First-principles data

Ca3 Cu2 O5 (space group Immm), neutral O self-interstitial, 50 atoms per supercell
functional: r2SCAN-L
DOS near EF (about ±0.4 eV): 0.209 states/eV per atom